Calculated properties

* 2H-tungsten diselenide, cerium replacing tungsten: r2SCAN+rVV10 with HSE06 band edges (remark: not checked against measurements) maximum stable charge state 0.00 e, lower end of the stable charge-state range -2 e
* low-density amorphous InGaZnO4 (5.53 g/cm³), In atom (neighbours O at 2.04, 2.15, 2.22 and 2.35 Å; H at 1.72 Å; nearest metal Ga at 3.29 Å; 1.72 Å from the defect) at interstitial H (charge -1; as H on metal; nearest metals In at 1.7 Å, Zn at 2.7 Å, In at 2.7 Å, Zn at 3.9 Å and Ga at 3.9 Å): r2SCAN ΔSCF (remark: not checked against measurements; a learned potential made the glass; usually not the lowest form at this charge; includes a lasting rearrangement of the glass; without the cell's charged background, about 0.2 eV higher per unit of positive charge) EB(In 3d) − ⟨EB(In 3d, defect-free film)⟩ 0.03 eV
* reaction GaHBr(g) + e⁻ → GaBr⁺(g) + H(g) + 2e⁻: PBE0-D3(BJ)//ωB97X-D3(BJ) (remark: not checked against measurements) thermochemical reaction threshold ΔE(0 K) 10.51 eV
* I⁺ + Br⁻ ion-pair channel in gas-phase electron–IBr collisions: ωB97M-V//ωB97X-D3(BJ) (remark: not checked against measurements) thermochemical reaction threshold ΔE(0 K) 8.70 eV
* polar o-phase (Pca21) HfO2 (001) film with 8 layers of metal ions and vacuum on both sides, c as polar axis, positive polar surface functionalized with OH⁻ and negative one with H⁺, areal density 1 per 26 Å² each: r2SCAN+rVV10 (remark: not checked against measurements; rough, as the bare film leaves this phase) H2O uptake energy of the bare film, normalised to the number of charge pairs placed on its faces (negative if favourable) -0.908 eV
* bare monoclinic ZrO2(001), etch step HCl(g) → Cl (on 2 Zr) + H (on 1 O) (HCl splitting its H-Cl bond, starting over Zr and O), 1.07 nm² cell: r2SCAN+rVV10 (remark: not checked against measurements; the surface is metastable, as it has a lower form) energy change on forming the product from the separated reactants -1.69 eV
* interstitial O in amorphous In-Ga-Zn oxide (In:Ga:Zn = 1:3:6), at a site where it rests at charge 0 as a peroxide ion, with O bonded to Ga at 1.88 Å, Zn at 2.04 Å, and O bonded to Ga at 1.99 Å, Zn at 2.00 Å: r²SCAN (remark: a learned potential made the glass; not checked against measurements, and a related check on crystals missed; one site in one model) transition level (0/2-) above Ev 0.54 eV
* fcc gold, yttrium on a lattice site: r²SCAN (remark: the same calculation in PBEsol missed its lab check) one third of the trace of the isotropic elastic dipole tensor, Tr(P)/3 (positive if the defect expands the lattice) 8.1 eV
* NH-terminated TiN(111) (1 ML of NH on the sites of the next N layer), Mo atom (in ClMoO2; bonded to 2 O and Cl, and to N of the surface) of the adsorbed product of the step N-H* + MoO2Cl2 → N-MoO2Cl* + HCl, θ = 1.08 nm⁻²: r2SCAN on r2SCAN+rVV10 geometries (remark: an idealized termination; the product may have lower forms) ground-state Bader charge of Mo 2.42 e, Bader charge on Mo in the core-hole state, including the charge of the hole 1.98 e, Bader electrons gained by the adsorbate upon core-hole creation (overestimates the charge transfer) 1.18
* MoF6 adsorbed on bare C54-TiSi2(001), coverage 0.64 per nm², reacted: split into MoF4 (on Si and Ti) and 2 × F (on Ti), 2 Mo-F bonds opened: r2SCAN+rVV10 (remark: not checked against measurements; the thin slab distorts; the surface is metastable, as it has a lower form; other products may be lower) adsorption energy of the reacted state relative to the gas-phase molecule (negative if exothermic) -7.18 eV
* Si–N bond cleavage by HF together with H3O⁺ in the silicon nitride cluster model Si(NH2)2F-NHSiH3 in aqueous solution, 1 M pre-complexed etchant, +3 explicit H2O, associative route: LC-ωPBE-D3(BJ)/SMD//B3LYP-D4 (remark: this method missed its lab check) Gibbs free energy of association of the separated reactants into the reactant complex at 25 °C -13.3 kJ/mol, ΔG(separated reactants → TS1) for Si-F formation with 3 H transfers at 25 °C -3.7 kJ/mol, G(first intermediate, adduct) − G(separated reactants) at 25 °C -94.0 kJ/mol, Gibbs energy of the Si–O bond-forming transition state (TS2) at 25 °C measured from the reactants at infinite separation -81.8 kJ/mol, ΔG(IM2) relative to isolated reactants (adduct, T = 25 °C) -112.2 kJ/mol, ΔG(INT3, adduct) vs. separated reactants at 25 °C -98.2 kJ/mol
* dissociation of adsorbed CHCOH into adsorbed CCOH and H on Ru(10-15): rev-vdW-DF2 r(C···H) of the scissile bond in the transition structure 1.57 angstrom, abs(ν_imag) at the TS, rigid slab 779 cm⁻¹, total net Bader charge of the adsorbed species in the TS geometry -0.68 e, ZPE difference between transition state and initial state -0.10 eV
* NH3/CoSi2(111) adlayer system with Si termination, simulation cell of 1.12 nm² in the surface plane: RPBE//rev-vdW-DF2 (remark: not checked against measurements) average binding energy per adsorbate at 0.9 per nm², with negative meaning bound -0.47 eV, average binding energy per adsorbate at 3.6 per nm², with negative meaning bound -0.11 eV
* zinc-blende GaSb (F-43m), Sn on Ga's site, charge +1, no free-carrier scattering: HSE06 (partly with r2SCAN force constants) + T-matrix and Boltzmann transport (remark: the same calculation in r2SCAN missed its lab check on dopants that give free carriers; the defect's scattering is probably a little low) lattice thermal conductivity at 300 K for a defect concentration of 1 × 10¹⁷ cm⁻³ 40.8 W/mK, lattice component of the thermal conductivity at 300 K with 1 × 10¹⁸ defects per cm³ 40.7 W/mK, κL at 300 K with 1 × 10¹⁹ defects/cm³ 39.6 W/mK, 300 K lattice thermal conductivity at a defect density of 1E20 cm-3 32.5 W/mK, κL at 300 K with 1 × 10²¹ defects/cm³ 17.0 W/mK
* t-Hf0.5Zr0.5O2:Be (P42/nmc) with 3.12% Be on the cation sublattice and 1.56% charge-compensating V_O on the O sublattice, no applied stress, one SQS realization with cell contents Zr16Hf15BeO63: r2SCAN+rVV10 (remark: this method missed its lab check; the tetragonal cell is distorted, and is tetragonal only on average; the cell is held, and may deform if free) mean static dielectric constant at fixed strain 40.3, lowest eigenvalue of the clamped static dielectric tensor 19.5, intermediate principal value of the clamped static dielectric tensor 47.8, maximum principal static dielectric constant, strain-clamped 53.7
* the third transition state in the aqueous cleavage of the Si-O bond of Si(OSiH3)(OH)2-OSiH3 (a cluster model of SiO2) by water (helped by F⁻), 3 further explicit waters, etchant at 1 mol/L, associative path; at this point: H transfer: B3LYP-D4/C-PCM distance between the central Si and the leaving O 1.868 angstrom, imaginary frequency magnitude 53 cm⁻¹
* gas-phase dissociative ionization e⁻ + SnH2Ph → SnHPh + H⁺ + 2 e⁻: PBE0-D3(BJ)//ωB97X-D3(BJ) (remark: not checked against measurements) thermochemical reaction threshold ΔE(0 K) 15.54 eV
* surface dissociation step CH3N(CH3)CH2CH2NCH3* + * → CH3N(CH3)CH2CHNCH3* + H* on Ni/Si-terminated NiSi(111): r2SCAN+rVV10//rev-vdW-DF2 (remark: the same calculation in rev-vdW-DF2 missed its lab check) ETS − EIS, with the adsorbed reactant as initial state 1.16 eV
* O vacancy with added N near the amorphous SiO2/amorphous InGaZnO4 interface, at a depth of 2.2 Å in amorphous InGaZnO4 from interface 1: HISS (remark: one site in one model; includes a wider rearrangement of the stack; the same calculation in HSE06 missed its lab check) (+2/-1) charge transition level above the a-InGaZnO4 VBM 2.42 eV
* RhCl2 adsorbed on the Al/Rh-terminated RhAl(110) surface: optB88-vdW//rev-vdW-DF2 (remark: the same calculation in rev-vdW-DF2 missed its lab check) formation energy referenced to solid Rh and gas-phase HCl and H2 -1.78 eV
* C2H2 adsorbed on Rh(111) precovered with 15.9 Zn per nm², 1.01 nm² cell: optB88-vdW//rev-vdW-DF2 (remark: the same calculation in rev-vdW-DF2 missed its lab check on clean surfaces) E_ads (negative if bound) -0.60 eV, adsorption energy penalty vs. the clean surface (positive = weaker binding) 2.11 eV
* ZnO held in the flat h-BN-type structure with 25% cation substitution by magnesium arranged as complete [0001] columns, Zn36Mg12O48 periodic cell, no epitaxial constraint, relaxed lattice: r2SCAN+rVV10 (remark: not checked against measurements) relative energy with respect to the wurtzite phase 61.1 meV per formula unit
* c-indium oxide, fluorine replacing oxygen adjacent to an oxygen vacancy, charge +1, atom: In with 4 O at 2.12 to 2.28 Å and 1 F at 2.52 Å, 1.9 Å from the defect: r²SCAN ground-state Bader charge of In 1.35 e, shift in the QTAIM atomic charge of In from its value in the defect-free crystal -0.58 e
* the reaction Ni(dmap)2* + O* → Ni(CH3N(CH2)CH2CH(CH3)O)(dmap)* + OH* on Ni(111), dmap: 1-dimethylamino-2-propoxide: harmonic transition-state theory on rev-vdW-DF2 (remark: this method missed its lab check on barriers) log10 of the forward rate constant in site⁻¹ s⁻¹ at 200 °C and unit coverages -0.3, log10 of the forward rate constant in site⁻¹ s⁻¹ at 300 °C and unit coverages 1.9, log10 of the forward rate constant in site⁻¹ s⁻¹ at 400 °C and unit coverages 3.6, log10(k_rev/s⁻¹) at 300 °C, per site at unit coverages 0.2
* acetylacetone (enol) adsorbed on θ-TaN(0001), with a full layer of NH in the places of the next N, undissociated, 1.12 molecules/nm²: r2SCAN+rVV10 (remark: an idealized termination) surface distortion energy 0.04 eV, adsorbate distortion energy 0.00 eV, interaction energy of the deformed adsorbate and surface -0.66 eV, non-local van der Waals contribution to the adsorption energy -0.45 eV
* [In(C3H2O4)2(H2O)2]⁻(aq), octahedral, singlet, ligand bound by 4 carboxyl O; ligand, in any protonation state: malonate: B3LYP-D4/C-PCM with no outer waters (remark: a structure keeps a stray imaginary mode) maximum harmonic vibrational wavenumber 3805 cm⁻¹
* the gas-phase dissociation SnHI⁻ → SnI + H⁻: ωB97M-V//ωB97X-D3(BJ) (remark: not checked against measurements) ΔE of dissociation at 0 K 3.30 eV
* CHCHO* → HCO* + CH* on Pt(111): rev-vdW-DF2 breaking C–C bond length in the transition state 1.81 angstrom, abs(ν_imag) at the TS, rigid slab 534 cm⁻¹, total net Bader charge of the adsorbed species in the TS geometry -0.33 e, ZPE difference between transition state and initial state -0.10 eV
* aqueous acid–base equilibrium CH4N5⁺ ⇌ H⁺ + CH3N5, ligand, in any protonation state: 5-aminotetrazolate: ωB97M-V/C-PCM//B3LYP-D4 with no outer waters and a literature proton hydration energy (remark: the same calculation in ωB97M-V/SMD missed its lab check) −log₁₀ Ka (T = 25 °C) -4.0
* a free-standing (110) film of 4 cation layers cut from cubic (fluorite, Fm-3m) CeO2, bare: r2SCAN on r2SCAN+rVV10 geometries (remark: not checked against measurements) γ_surf (mean of both faces) 1.19 J/m², energy relative to the bulk cubic (fluorite, Fm-3m) phase 770.7 meV per cation, absolute vacuum-level difference between the two surfaces 0.00 eV
* amorphous Ta2O5 with 4.7 OH/nm², band of the O-H stretch of OH bonded to two Ta (the lower in wavenumber of 2 such; one mode per cell), lateral cell size 1.3 nm²: PBEsol (remark: not checked against measurements; one small patch, and a learned potential made the glass) infrared intensity per cell for polarization perpendicular to the surface 0.9 km/mol
* CH3NC adsorbed on the Mo(321) surface: r2SCAN+rVV10//rev-vdW-DF2 (remark: the same calculation in rev-vdW-DF2 missed its lab check) reaction energy to form it from the gases CH4, NH3 and H2 1.30 eV